Compound & Symmetry & Case & Method & Remark & Surface energy γ [J/m2] \\
\hline
orthorhombic PdMgTeO$_6$ & Pnc2 & (013) surface plane & r²SCAN & - & 1.36 \\
hexagonal Re$_2$Zr$_3$Si$_3$C & P6$_3$/mcm & (11-20) surface plane & r²SCAN & - & 1.93 \\
alpha-manganese telluride & P6$_3$/mmc & (10-11) surface plane & r²SCAN & - & 0.48 \\
trigonal Cu$_2$Dy$_3$La$_3$Si$_2$S$_{14}$ & P3 & (0001) surface plane & r2SCAN+rVV10 & - & 0.92 \\
monoclinic Bi$_2$Sr$_6$Te$_3$ & C2/m & (131) surface plane & r2SCAN+rVV10 & - & 0.41 \\
Ti7CuAl4 & Pm & (100) surface & r²SCAN & - & 2.01 \\
tetragonal ZnSrF$_4$ & I4$_1$/a & (001) surface plane & r²SCAN & - & 0.54 \\
BaSc2O & P-4m2 & (001) surface & r²SCAN & - & 0.21 \\
Hf9Pd4Au & P4/mmm & (001) surface & r²SCAN & - & 1.61 \\
tetragonal In$_3$AgPdRh$_4$Mn$_3$ & I-4m2 & (001) surface plane & r²SCAN & - & 1.21 \\
Rh3In5GaTe & Fmm2 & (131) surface & r²SCAN & - & 0.93 \\
orthorhombic CuGe$_2$N$_3$ & Cmc2$_1$ & (010) surface plane & r²SCAN & - & 1.49 \\
calcite LuBO3 & R-3c & (01-12) surface & r²SCAN & - & 1.15 \\
cubic Mo$_3$CdCuNa$_3$O$_{12}$ & Ia-3 & (110) surface plane & r²SCAN & - & 0.48 \\
tetragonal ordered Mg$_{1.5}$Cd$_{0.5}$RhCuSb$_2$ & P-4m2 & (100) surface plane & r2SCAN+rVV10 & - & 1.13 \\
trigonal CuGd$_2$RbO$_4$ & P-3m1 & (0001) surface plane & r2SCAN+U+rVV10 & - & 0.70 \\
tetragonal BeHg$_3$S$_4$ & I-42m & (114) surface plane & r²SCAN & - & 0.36 \\
tetragonal NbNiSr$_2$O$_6$ & I4/m & (211) surface plane & r²SCAN & - & 1.14 \\
TiF4 & P1 & (001) surface & r2SCAN+U+rVV10 & - & 0.23 \\
tetragonal NiSi$_3$P$_4$ & I-42m & (103) surface plane, without spin polarization & r²SCAN & - & 1.03 \\
W2Re3O2N8H5 & Cm & (401) surface & r2SCAN+rVV10 & may be polar & 1.84 \\
Mg3NiTi4O12 & R-3 & (0001) surface & r²SCAN & - & 1.20 \\
rhombohedral Ta$_4$Ag$_3$LiO$_{12}$ & R3c & (10-14) surface plane & r²SCAN & - & 1.12 \\
monoclinic IrRuTe$_4$ & P2$_1$/c & (100) surface plane & r2SCAN+rVV10 & - & 0.92 \\
hexagonal Ta$_4$Si$_3$N$_8$ & P6$_3$/mmc & (11-22) surface plane & r²SCAN & - & 1.67 \\
monoclinic PbCs$_2$Se$_2$ & P2$_1$/c & (100) surface plane & r2SCAN+rVV10 & - & 0.23 \\
hexagonal sodium diselenide & P6$_3$/mmc & (21-30) surface plane & r2SCAN+rVV10 & - & 0.45 \\
tetragonal Al$_4$Co$_2$Fe & I4/mmm & (213) surface plane & r²SCAN & - & 2.17 \\
cubic Th$_3$Ca$_2$Na$_3$F$_{18}$ & I-43m & (100) surface plane & r2SCAN+rVV10 & perhaps lowered by a distortion & 0.81 \\
rhombohedral PTO & R-3 & (0001) surface plane & r²SCAN & - & 0.03 \\
hexagonal Ru$_3$ReLu$_2$ & P6$_3$/mmc & (10-10) surface plane & r²SCAN & - & 2.20 \\
NaLi4Mg4Zn6Al5Te20 & I-4 & (122) surface & r²SCAN & - & 0.35 \\